First-principles data

## molybdenum phosphide (P-6m2, #187), freestanding NW (wire axis ∥ [0001], D = 2.05 nm), 73 atoms per repeat, as Mo37P36, 300 K, current along the wire, by projection on atomic spheres
DFT (r2SCAN) results
remark: magnetic here, unlike the bulk, perhaps spuriously; functionals differ widely on its moments; its moments gain little, and may vanish with more k-points
fraction of the ballistic conductance carried by undercoordinated atoms: 39.0 %

## cobalt monosilicide (P2₁3, #198), suspended (111)-oriented film, 0.76 nm in thickness,, 12 atomic layers, unlike faces with the top one Co-terminated and cut 0.71 Å above the next Si layer, with 3 Cl atoms/nm² adsorbed in an ordered layer on the top face, 300 K, current along [10-1], by projection on atomic spheres
DFT (r2SCAN) results
remark: magnetic here, unlike the bulk, perhaps spuriously; functionals differ widely on its moments
relative contribution of adsorbed chlorine to the ballistic conductance: 0.7 %
G_layer/G_total (ballistic, layer 1 from the top, Co): 7.0 %
G_layer/G_total (ballistic, layer 2 from the top, Si): 4.6 %
G_layer/G_total (ballistic, layer 3 from the top, Co): 18.9 %
G_layer/G_total (ballistic, layer 4 from the top, Si): 1.5 %
G_layer/G_total (ballistic, layer 5 from the top, Co): 6.1 %

## cobalt (Fm-3m, #225), suspended (100)-oriented film, 2.94 nm in thickness,, 17 atomic layers, 300 K, current along [011], by projection on atomic spheres
DFT-PBEsol results
remark: a lower magnetic state may have been missed
ballistic conductance projected onto layer 7 from the top, normalized to the total: 6.1 %
ballistic conductance projected onto layer 8 from the top, normalized to the total: 6.0 %
ballistic conductance projected onto layer 9 from the top, normalized to the total: 6.0 %

## TiSi2 (Fddd), free-standing 2.98 nm thick (001) film, with a the shortest axis and c the longest, 14 atomic layers, with 5.1 H atoms/nm² adsorbed in an ordered layer on the top face, 300 K, current along [1-10], by projection on atomic spheres
DFT (r2SCAN) results
proportion of the total ballistic conductance G_bal on the Ti and Si atoms of plane 6 from the top: 7.5 %
proportion of the total ballistic conductance G_bal on the Ti and Si atoms of plane 7 from the top: 7.3 %
proportion of the total ballistic conductance G_bal on the Ti and Si atoms of plane 8 from the top: 7.2 %
proportion of the total ballistic conductance G_bal on the Ti and Si atoms of plane 9 from the top: 7.1 %
proportion of the total ballistic conductance G_bal on the Ti and Si atoms of plane 10 from the top: 6.5 %
proportion of the total ballistic conductance G_bal on the Ti and Si atoms of plane 11 from the top: 6.3 %

## rhodium aluminide (Pm-3m, #221), suspended (110)-oriented film, 5.05 nm in thickness,, 24 atomic layers, 300 K, current along [001], by projection on atomic spheres
DFT (r2SCAN) results
proportion of the total ballistic conductance G_bal on the Al and Rh atoms of plane 7 from the top: 3.8 %
proportion of the total ballistic conductance G_bal on the Al and Rh atoms of plane 8 from the top: 4.0 %
proportion of the total ballistic conductance G_bal on the Al and Rh atoms of plane 9 from the top: 3.8 %
proportion of the total ballistic conductance G_bal on the Al and Rh atoms of plane 10 from the top: 3.9 %
proportion of the total ballistic conductance G_bal on the Al and Rh atoms of plane 11 from the top: 3.9 %
proportion of the total ballistic conductance G_bal on the Al and Rh atoms of plane 12 from the top: 3.9 %

## copper dialuminide (I4/mcm, #140), suspended (100)-oriented film, 0.8 nm in thickness,, 8 atomic layers, both faces Al-terminated and cut 1.09 Å above the next Al layer, 300 K, current along [001], by projection on atomic spheres
DFT (r2SCAN) results
G_layer/G_total (ballistic, layer 7 from the top, Al): 10.3 %
G_layer/G_total (ballistic, layer 8 from the top, Al): 8.1 %

## platinum dialuminide (Fm-3m, #225), suspended (110)-oriented film, 1.88 nm in thickness,, 9 atomic layers, 300 K, current along [1-10], by projection on atomic spheres
DFT (r2SCAN) results
proportion of the total ballistic conductance G_bal on the Al and Pt atoms of plane 1 from the top: 10.9 %
proportion of the total ballistic conductance G_bal on the Al and Pt atoms of plane 2 from the top: 10.7 %
proportion of the total ballistic conductance G_bal on the Al and Pt atoms of plane 3 from the top: 10.9 %
proportion of the total ballistic conductance G_bal on the Al and Pt atoms of plane 4 from the top: 11.4 %
proportion of the total ballistic conductance G_bal on the Al and Pt atoms of plane 5 from the top: 12.1 %

## niobium arsenide (I4₁md, #109), suspended (001)-oriented film, 2.95 nm in thickness,, 20 atomic layers, unlike faces with the top one Nb-terminated, with 8.3 H atoms/nm² adsorbed in an ordered layer on the top face, 300 K, current along the less conductive in-plane <100> axis, by projection on atomic spheres
DFT (r2SCAN) results
remark: magnetic here, unlike the bulk, perhaps spuriously; its moments are unsure; functionals differ widely on its moments; not relaxed again in its lowest spin state; another spin state competes
G_layer/G_total (ballistic, layer 6 from the top, As): 0.9 %
G_layer/G_total (ballistic, layer 7 from the top, Nb): 5.5 %
G_layer/G_total (ballistic, layer 8 from the top, As): 0.6 %
G_layer/G_total (ballistic, layer 9 from the top, Nb): 3.7 %
G_layer/G_total (ballistic, layer 10 from the top, As): 0.7 %
G_layer/G_total (ballistic, layer 11 from the top, Nb): 4.7 %

## vanadium disilicide (P6₂22, #180), suspended (10-10)-oriented film, 1.13 nm in thickness,, 17 atomic layers, both faces Si-terminated and cut 0.64 Å above the next Si layer, 300 K, current along [1-210], by projection on atomic spheres
DFT (r2SCAN) results
remark: magnetic here, unlike the bulk, perhaps spuriously; functionals differ widely on its moments
G_layer/G_total (ballistic, layer 7 from the top, Si): 0.6 %
G_layer/G_total (ballistic, layer 8 from the top, Si): 0.5 %
G_layer/G_total (ballistic, layer 9 from the top, V): 22.1 %
G_layer/G_total (ballistic, layer 10 from the top, Si): 0.4 %
G_layer/G_total (ballistic, layer 11 from the top, Si): 0.7 %
G_layer/G_total (ballistic, layer 12 from the top, V): 8.8 %

## zirconium disilicide (Cmcm, #63), suspended (001)-oriented film, 0.73 nm in thickness,, 4 atomic layers, 300 K, current along [100], by projection on atomic spheres
DFT (r2SCAN) results
proportion of the total ballistic conductance G_bal on the Zr and Si atoms of plane 1 from the top: 27.7 %
proportion of the total ballistic conductance G_bal on the Zr and Si atoms of plane 2 from the top: 22.3 %

## TaC (Fm-3m), free-standing 1.34 nm thick (100) film, 6 atomic layers, 300 K, current along [011], by projection on atomic spheres
DFT (r2SCAN) results
proportion of the total ballistic conductance G_bal on the Ta and C atoms of plane 1 from the top: 15.6 %
proportion of the total ballistic conductance G_bal on the Ta and C atoms of plane 2 from the top: 18.9 %
proportion of the total ballistic conductance G_bal on the Ta and C atoms of plane 3 from the top: 15.5 %

## PdSi (Pnma), free-standing 1.21 nm thick (010) film, 7 atomic layers, 300 K, current along [100], by projection on atomic spheres
DFT (r2SCAN) results
proportion of the total ballistic conductance G_bal on the Pd and Si atoms of plane 1 from the top: 17.9 %
proportion of the total ballistic conductance G_bal on the Pd and Si atoms of plane 2 from the top: 13.4 %
proportion of the total ballistic conductance G_bal on the Pd and Si atoms of plane 3 from the top: 12.4 %
proportion of the total ballistic conductance G_bal on the Pd and Si atoms of plane 4 from the top: 12.7 %

## Ru₂Al₃ (I4/mmm, #139), suspended (110)-oriented film, 0.87 nm in thickness,, 4 atomic layers, 300 K, current along [1-10], by projection on atomic spheres
DFT (r2SCAN) results
proportion of the total ballistic conductance G_bal on the Al and Ru atoms of plane 1 from the top: 35.1 %
proportion of the total ballistic conductance G_bal on the Al and Ru atoms of plane 2 from the top: 14.9 %

## osmium monosilicide (Pm-3m, #221), freestanding NW (wire axis ∥ [100], D = 0.94 nm), 16 atoms per repeat, as Os8Si8, 300 K, current along the wire, by projection on atomic spheres
DFT (r2SCAN) results
remark: magnetic here, unlike the bulk, perhaps spuriously; functionals differ widely on its moments; its moments gain little, and may vanish with more k-points
fraction of the ballistic conductance carried by undercoordinated atoms: 80.0 %

## Ru (P63/mmc), free-standing 2.99 nm thick (0001) film, 14 atomic layers, with 7.9 F atoms/nm² adsorbed in an ordered layer on the top face, 300 K, current along [11-20], by projection on atomic spheres
DFT (r2SCAN) results
ballistic conductance projected onto layer 6 from the top, normalized to the total: 7.0 %
ballistic conductance projected onto layer 7 from the top, normalized to the total: 7.3 %
ballistic conductance projected onto layer 8 from the top, normalized to the total: 7.2 %
ballistic conductance projected onto layer 9 from the top, normalized to the total: 6.8 %
ballistic conductance projected onto layer 10 from the top, normalized to the total: 7.1 %
ballistic conductance projected onto layer 11 from the top, normalized to the total: 7.1 %